Simulation summary

cubic MgZn7Se8 [F-43m, cubic], Br atom occupying a Se lattice site, an ordered alloy, on the 16e site with 3 Zn + 1 Mg neighbours at a mean 2.47 Å by DD-RSH-CAM -> nearest-neighbour Br–Mg distance, charge state +1 2.57 Å, Br displacement from the ideal lattice site, charge state +1 0.02 Å